First-principles data

compound & space group & functional & result & measured \\
\hline
BaGa3Ge & I4mm, No. 107 & r²SCAN & density 6.14 g/cm³; energy above competing phases 38 meV/atom; cohesive energy 3.35 eV/atom; states at Fermi level 0.20 per eV per atom & - \\
Ba2HfTe2Se2 & I4/mmm, No. 139 & r2SCAN+rVV10 & density 6.17 g/cm³; energy above competing phases -17 meV/atom; cohesive energy 4.97 eV/atom & - \\
Cd2OBr2 & I-4m2 & r²SCAN & density 5.06 g/cm³; energy above competing phases 124 meV/atom; cohesive energy 2.55 eV/atom & - \\
L10 TiIr & - & GGA-PBEsol & density 13.65 g/cm³; states at Fermi level 1.04 per eV per atom & - \\
GaTeI & Pnnm, No. 58 & r2SCAN+rVV10 & density 5.18 g/cm³; energy above competing phases -29 meV/atom; cohesive energy 2.81 eV/atom & GaTeI (phase not stated): density = 4.75 g/cm³ \\
thallium pyrovanadate (Tl4V2O7) & P-3m1, No. 164 & r²SCAN & density 7.21 g/cm³; energy above competing phases -18 meV/atom; cohesive energy 4.76 eV/atom & Tl4V2O7 (phase not stated): density = 8.21 g/cm³ (292 K) \\
CaZn2As2 & P-3m1, No. 164 & r²SCAN & density 5.12 g/cm³; energy above competing phases -95 meV/atom; cohesive energy 2.96 eV/atom & density = 5.06 g/cm³ (CaAl2Si2 type, X-ray density, X-ray diffraction) \\
silver bromide (AgBr) & Cmmm, No. 65 & r²SCAN & density 6.48 g/cm³; energy above competing phases 38 meV/atom; cohesive energy 2.52 eV/atom & AgBr (Fm-3m): density = 6.47 g/cm³ (single crystal, 293 K), cohesive energy = 118.7 kcal/mol (298 K) \\
Ca3Y(BO3)3 & Cm, No. 8 & r²SCAN & density 3.29 g/cm³; cohesive energy 6.58 eV/atom & - \\
SrThSb & I4/mmm & r2SCAN+rVV10 & density 7.32 g/cm³; energy above competing phases 47 meV/atom; cohesive energy 4.60 eV/atom; states at Fermi level 0.49 per eV per atom & - \\
SmTaC2 & R-3m, No. 166 & r²SCAN & density 10.72 g/cm³; energy above competing phases 46 meV/atom; states at Fermi level 0.17 per eV per atom & - \\
Sb2S3 & Fdd2 & r²SCAN & density 3.75 g/cm³; energy above competing phases 24 meV/atom; cohesive energy 3.07 eV/atom & Sb2S3 (Pnma): density = 4.562 g/cm³, cohesive energy = 3.12 eV per atom (heats of formation) \\
calcium monocarbide (CaC) & Immm, No. 71 & r²SCAN & density 2.48 g/cm³; energy above competing phases 154 meV/atom; cohesive energy 4.93 eV/atom; states at Fermi level 0.59 per eV per atom & - \\
CsTe2O6 & R-3m, No. 166 & r²SCAN & density 5.66 g/cm³; energy above competing phases -98 meV/atom; cohesive energy 3.76 eV/atom & - \\
BaOsO3 & Pm-3m, No. 221 & r²SCAN & density 9.54 g/cm³; energy above competing phases 92 meV/atom; cohesive energy 5.64 eV/atom; states at Fermi level 0.31 per eV per atom & - \\
SrAg4Cd2 & P4_2/mnm, No. 136 & r²SCAN & density 8.01 g/cm³; energy above competing phases 46 meV/atom; cohesive energy 2.36 eV/atom; states at Fermi level 0.39 per eV per atom & - \\
Ba5Ga2Se8 & Cmce & r2SCAN+rVV10 & density 5.40 g/cm³; energy above competing phases -7 meV/atom; cohesive energy 4.47 eV/atom & - \\
Rb2ZrS3 & Cmcm, No. 63 & r2SCAN+rVV10 & density 3.26 g/cm³; energy above competing phases -73 meV/atom; cohesive energy 4.55 eV/atom & - \\
zinc silicate (Zn2SiO4) & I-4, No. 82 & r²SCAN & density 4.36 g/cm³; cohesive energy 4.90 eV/atom & Zn2SiO4 (willemite, R-3): density = 4 g/cm³ (specific gravity) \\
CrB-type ThRu & - & r²SCAN & density 12.39 g/cm³; energy above competing phases -113 meV/atom; cohesive energy 6.66 eV/atom; states at Fermi level 0.60 per eV per atom & - \\
LiNi2O4 & Imma & r2SCAN+U & density 4.84 g/cm³; energy above competing phases -14 meV/atom & - \\
Na2ThF6 & P321, No. 150 & r²SCAN & density 5.54 g/cm³; energy above competing phases -34 meV/atom; cohesive energy 5.32 eV/atom & - \\
CuAuCl4 & C2/c & rev-vdW-DF2 & density 4.71 g/cm³ & - \\
ZrNbTc2 & Fm-3m & r²SCAN & density 9.43 g/cm³; energy above competing phases 8 meV/atom; cohesive energy 6.59 eV/atom; states at Fermi level 0.80 per eV per atom & - \\
Na2LiSb & P6_3/mmc, No. 194 & GGA-PBE & density 2.77 g/cm³; energy above competing phases 2 meV/atom; cohesive energy 2.13 eV/atom & - \\
Zn2Se4O9 & C2, No. 5 & r2SCAN+rVV10 & density 4.85 g/cm³; energy above competing phases 40 meV/atom & - \\
NaSnI3 & Cm, No. 8 & r2SCAN+rVV10 & density 4.53 g/cm³; cohesive energy 2.67 eV/atom & - \\
HfCu2 & I4/mmm, No. 139 & r²SCAN & density 11.40 g/cm³; energy above competing phases 60 meV/atom; cohesive energy 4.84 eV/atom; states at Fermi level 0.47 per eV per atom & - \\
Na3TbCd2Pb2 & Fmm2, No. 42 & r²SCAN & density 6.91 g/cm³; states at Fermi level 0.225 per eV per atom & - \\
cubic perovskite BaNbO3 & Pm-3m, No. 221 & r2SCAN+rVV10 & density 6.76 g/cm³; energy above competing phases -28 meV/atom; cohesive energy 6.70 eV/atom; states at Fermi level 0.25 per eV per atom & - \\
Pd5Cd4Si & P4/mmm, No. 123 & r²SCAN & density 10.30 g/cm³; energy above competing phases 34 meV/atom; cohesive energy 3.40 eV/atom; states at Fermi level 0.29 per eV per atom & - \\
CdSnP2Se6 & P2_1, No. 4 & r²SCAN & density 4.69 g/cm³; cohesive energy 2.94 eV/atom & - \\